DFT results

| Compound | Symmetry | System | Theory | Remark | Result |
|---|---|---|---|---|---|
| ZrTaS₂Te₂ | No. 156 | Nb substitutional on Ta (Nb(Ta)), site fraction 1/4 | BEEF-vdW | - | N(E) within ~0.4 eV of EF 0.491 states/eV per atom |
| RuAgO₄ | No. 2 | (010) facet, t_film = 4.8 Å | DFT-PBEsol | - | calculated band gap 0.0 eV |
| silver aluminum selenide (AgAlSe₂) | No. 166 | (101̄0) facet, t_film = 6.4 Å | TPSS | - | valence band maximum below the vacuum level 4.7 eV |
| NaHgF₃ | No. 161 | (112̄0) facet, t_film = 8.8 Å | PET-MAD-S 1.6 (machine-learned potential) | - | surface formation energy 0.3 J/m^2 |
| PbSnSSe | R3m | neutral S interstitial, 32-atom cell, from the pure elements | AM05 | doubtful: it includes the strain energy of another functional's geometry | E_f 1.7 eV |
| ordered In₀.₂Al₀.₈Sb | No. 119 | - | WC | - | calculated band gap 1.0 eV |
| CuSiO3 | Pmma | Mg substituting for Si, 25% Mg | PBEsol+DMFT | not the ground state | largest local d moment surviving at long times in the paramagnet 0.444 μ_B; largest instantaneous d-shell magnetic moment 0.888 μ_B |
| BaCaIrGa | No. 160 | - | PET-OMat-S (machine-learned potential) | - | elastic stiffness c11 62.87 GPa; elastic stiffness c12 36.99 GPa; elastic stiffness c13 17.66 GPa; elastic stiffness c33 54.30 GPa; elastic stiffness c44 -1.44 GPa |
| WAlN₂ | No. 156 | - | DFT-r2SCAN | - | N(E) within ~0.4 eV of EF 0.237 states/eV per atom |
| Nb2AlC MAX phase | P63/mmc | Au substituting for Al, 1 in 8 | DFT-PBEsol | doubtful | substitutional energy 0.6 eV |
| In₇P₅As₂ | No. 119 | - | r2SCAN0 | - | calculated maximum bandgap in the neighbourhood of the Fermi energy 1.989 eV; calculated gap between the highest occupied and lowest unoccupied levels 1.989 eV |
| WNi2 | Immm | - | v2-sregTM | - | N(E) within ~0.2 eV of EF 0.589 states/eV per atom; average electron speed at the Fermi level 4.210 10⁵ m/s |
| BaLaTi₂O₆ | No. 123 | Y substitutional on Ba (Y(Ba)), site fraction 1/4 | DFT-r2SCAN | - | cell length a 3.946 Å; lattice parameter c 7.906 Å; avg. dopant–NN distance (12 neighbors) 2.748 Å; volume change per atom -1.195 % |
| SiSSe | No. 12 | As substitutional on S (As(S)), 25% As-doped | TASK | - | total spin magnetic moment of the cell 0.998 μ_B; largest atomic spin magnetic moment 0.410 μ_B |
| ordered CdSe₀.₅Te₀.₅ | No. 31 | (010) facet, t_film = 8.9 Å | BLYP | - | E_vac − E_CBM 3.9 eV |
| c-zirconium(IV) nitride | - | Li substitutional on Zr (Li(Zr)), site fraction 1/12 | DFT-HSE06 | - | calculated gap between the highest occupied and lowest unoccupied levels 0.000 eV |
| Sr₂MgAu₃Al₄ | No. 115 | neutral Sr self-interstitial (Srᵢ), 30-atom supercell, referenced to the pure elements | DFT-PBEsol | - | E_f 2.7 eV |
| In3Se2S | P3m1 | - | r2SCAN+D3(BJ) | - | calculated maximum bandgap in the neighbourhood of the Fermi energy 0.940 eV; calculated gap between the highest occupied and lowest unoccupied levels 0.940 eV |
| Pt₄Pd₅Zn | No. 47 | (110) facet, t_film = 4.5 Å | PET-MAD-S 1.6 (machine-learned potential) | - | surface formation energy 1.6 J/m^2 |
| Zn₇HgSe₂Te₄S₂ | No. 1 | - | DFT-PBEsol | - | heat of formation -0.5 eV/atom |
| ZrTiN | No. 12 | (001) facet, t_film = 9.9 Å | DFT-HSE06 | - | N(E) within ~0.2 eV of EF 0.556 states/eV per atom |
| zincblende magnesium selenide | No. 216 | Rh substitutional on Mg (Rh(Mg)), 6.25% Rh-doped | DFT-r2SCAN | - | total spin magnetic moment of the cell 3 μ_B; largest atomic spin magnetic moment 1.842 μ_B |
| Sn₃Ge₂S₂Se₈ | No. 8 | 2D slab, 2L | HSE06+D3 | - | calculated band gap 1.0 eV |
| BaRh4Si4 | I4/m | - | DFT-PBEsol | - | N(E) within ~0.4 eV of EF 0.353 states/eV per atom |
| CsYMnBr₆ | No. 149 | - | MACE-MPA-0 (machine-learned potential) | - | Voigt–Reuss–Hill shear modulus 5.97 GPa; VRH Young's modulus 15.85 GPa; elastic stiffness c11 32.68 GPa; elastic stiffness c12 18.57 GPa; elastic stiffness c13 9.76 GPa; elastic stiffness c33 14.44 GPa |
| TiNi₂Ga | No. 123 | (110) facet, t_film = 8.5 Å | DFT-PBEsol | - | surface formation energy 1.4 J/m^2 |
| ZrZn₃ | No. 194 | - | HISS | - | calculated band gap 0.0 eV |
| Mg₃RuPd₂Sn₃ | No. 189 | (101̄0) facet, t_film = 6.6 Å | DFT-r2SCAN | - | N(E) within ~0.2 eV of EF 0.558 states/eV per atom |
| ScAgAs2 | - | (101) film, about 11 Å thick (on the ordered crystal's own axes), with Cd for the outermost Ag | DFT-PBEsol | - | work function 3.3 eV |
| Sr₂Bi₃ | No. 52 | (001) facet, t_film = 6.6 Å | HSEsol | - | N(E) within ~0.2 eV of EF 0.486 states/eV per atom |
| TiNbSb | P4/nmm | - | DFT-PBEsol | - | lowest zone-center optical phonon frequency (negative if imaginary) 102.2 cm^-1 |
| ordered Sn₀.₂Si₀.₈ | No. 8 | Ge substitutional on Si (Ge(Si)) (site 2 of 5), site fraction 1/24 | HISS | - | calculated maximum bandgap in the neighbourhood of the Fermi energy 0.773 eV; calculated gap between the highest occupied and lowest unoccupied levels 0.773 eV |